DFT results

## pristine NiAl (110) facet, Cl atom (in Cl4W; bonded to W, and to Al of the surface; one of 4 alike) of reacted WCl6 (split into Cl4W (on Al and Ni) and 2 × Cl (on Al and Ni)), coverage 1.08 per nm²
RPBE ΔSCF on r2SCAN+rVV10 geometries results
remark: its lab check passed, but had no case like this; other products may be lower
core-level Cl 2p3/2 binding energy (from the Fermi level, calibrated to one measured line): 198.87 eV